Simulation summary

Crystal  Case  Theory  on-site magnetic moment of the solute [μ_B]  Change in total magnetic moment due to the defect [μ_B]
hcp cobalt metal  Y_Co  RPBE  -0.3  -3.9